Calculated properties

formula  case  theory  remark  defect level (+1/0) above EV of a-Al2O3 [eV]
interstitial H near the interface of amorphous Al2O3 on amorphous SiO2  4.9 Å into the amorphous Al2O3 from interface 2, bonded to 1 O at charge +1, bonded to 2 Al at charge -1  r2SCAN  one site in one model; one charge is only metastable; the H stays a proton, with its electrons on the stack's own atoms; the same calculation in HSE06 missed its lab check  4.39